First-principles data

## NH4RbCd2F6 [#31]
r2SCAN+rVV10 results
net magnetic moment μ: 0.00 μ_B/atom